Calculated properties

monoclinic Zr$_{3}$ScN$_{5}$ [C2/m, #12] by r2SCAN -> calculated E$_{gap}$ 0.4 eV